formula, symmetry, case, method, remark, result
Pt3S2Se4, "C2/m, #12", (001) in-plane biaxial strain of -2.4%, PET-MAD-S 1.6+D3(BJ) (machine-learned potential), without LO-TO splitting, highest zone-center phonon 324 cm-1
BaCu2O2, "I41/amd, #141", -, r²SCAN, -, electron effective mass 0.37 m_e
HfMoN, "Pmn21, #31", -, PBEsol, -, density 12.10 g/cm³; mean distance to the nearest neighbour 2.124 Å; lattice constant a 3.058 Å; lattice constant b 5.318 Å; lattice constant c 4.867 Å; mean distance from the Mo site to its 3 nearest neighbours 2.121 Å
GeSi2N4, "Pm, #6", -, PBE, -, hole mass (harmonic mean over directions) 1.204 m_e
ordered Ga4Sn0.5Ge0.5O8, "P-1, #2", -, SCAN, doubtful, hole mass (harmonic mean over directions) 3.232 m_e
SrAg2ZrSn2, "R3m, #160", -, MACE-MPA-0 (machine-learned potential), -, shear modulus (Hill average) 22.18 GPa; Young's modulus (Hill average) 59.68 GPa; elastic constant C11 93.87 GPa; elastic constant C12 49.80 GPa; elastic constant C13 47.99 GPa; elastic constant C33 99.03 GPa
InAl2, "I4/mmm, #139", under 4 GPa pressure, r²SCAN, -, mean Fermi velocity 13.64 10⁵ m/s
HfSiS, "P4/nmm, #129", (001) in-plane biaxial strain of +2%, AM05, without LO-TO splitting, highest zone-center phonon 344 cm-1